DFT results

compound & system & theory & remark & result \\
\hline
elementary step CCC* → C2* + C* on RhAl(110) with mixed Al/Rh termination & - & RPBE//rev-vdW-DF2 & not checked against measurements & surface reaction energy ΔE, each adsorbate in its own cell 0.18 eV \\
bare W(110) & reaction Si2Cl6 → Si(SiCl3)Cl2* + Cl* at a full inhibitor layer of (dimethylamino)trimethylsilane (bound by SiMe3(NMe2) → SiC5H14N* + ½ H2; 2.0 per nm²), 1.48 nm² cell & r2SCAN+rVV10 & not checked against measurements; other bonds change too; the inhibitors move aside, over an unknown barrier & reaction energy to the adsorbed products, relative to the separated reactants -3.85 eV \\
the reaction BN* → B* + N* on Ir(111) & - & rev-vdW-DF2 & not checked against measurements & surface reaction energy ΔE, each adsorbate in its own cell -0.40 eV \\
CHCHCCHO* → CHCHCCO* + H* on Ru(10$\bar{1}$5) & - & rev-vdW-DF2 & not checked against measurements & surface reaction energy ΔE, each adsorbate in its own cell -0.09 eV \\
reaction C2* → 2 C* on Si/Ti-terminated C54-TiSi2(131) (axes a < b < c) & - & r2SCAN+rVV10//rev-vdW-DF2 & not checked against measurements; the surface itself rearranges & surface reaction energy ΔE, each adsorbate in its own cell 0.61 eV \\
clean Mo(110) surface & reaction HfCp(OMe)3 → Hf(OMe)3* + C5H5* (HfCp(OMe)3 = (cyclopentadienyl)trimethoxohafnium), 1.12 nm² periodic slab model & optB88-vdW//r2SCAN+rVV10 & not checked against measurements & reaction energy to the adsorbed products, relative to the separated reactants -3.19 eV \\
amorphous Si$_3$N$_4$ with surface densities of 4.3 NH$_2$ and 4.3 NH per nm² & reaction CH3O3S* + H* → MeSO3H at a full inhibitor layer of methanesulfonic acid (bound by MeSO3H + NH2* → CH3SO3* + NH3; 3.4 per nm²), 1.16 nm² periodic slab model & HSE06-D3(BJ)//r2SCAN+rVV10 & r2SCAN+rVV10 missed its lab check on layers' densities and losses; its edge-sharing tetrahedra may be unusually reactive; one patch of a glass that a learned potential made; the slab has a lower form & energy change of reaction, with the products still adsorbed 3.22 eV; reaction energy including product desorption 4.44 eV; desorption energy of the gaseous by-product 1.22 eV \\
amorphous SiO2 with 4.1 OH per nm² & reaction O-H* + Ta(NMe2)5 → O-Ta(NMe2)4* + HNMe2 (Ta(NMe2)5 = pentakis(dimethylamido)tantalum) at a full inhibitor layer of bis(dimethylamino)dimethylsilane (bound by SiMe2(NMe2)2 + H* → SiC4H12N* + C2H7N; 2.1 per nm²), 1.45 nm² cell & r2SCAN+rVV10 & not checked against measurements; one patch of a glass that a learned potential made; the slab has a lower form & reaction energy to the adsorbed products, relative to the separated reactants 0.07 eV; overall reaction energy, separated reactants to separated products 0.68 eV \\
reaction Ta((CH3)3CN)(N(CH3)2)(NH3)* → Ta((CH3)3CN)(HN(CH3)2)(NH2)* on N-terminated ε-TaN(10-11) & - & r2SCAN+rVV10//rev-vdW-DF2 & this method puts whole depositions too far uphill & surface reaction energy ΔE, each adsorbate in its own cell -0.16 eV \\
the reaction HCOOH* → HCO* + OH* on Rh(111) precovered with 3.0 CH2CHCH2 per nm² & 1.01 nm² cell & RPBE//rev-vdW-DF2 & not checked against measurements & surface reaction energy ΔE, each adsorbate in its own cell 0.30 eV \\
reaction Mo((CH3)3CN)2(HN(CH3)2)(NH)* → Mo((CH3)3CN)2(NH)* + HN(CH3)2* on Mo/N-terminated β-Mo2N(001) & - & RPBE//rev-vdW-DF2 & this method puts whole depositions too far uphill & surface reaction energy ΔE, each adsorbate in its own cell -1.06 eV \\
CHCH$_2$OH* → CCH$_2$OH* + H* on Co(0001) & - & rev-vdW-DF2 & not checked against measurements & surface reaction energy ΔE, each adsorbate in its own cell -0.35 eV \\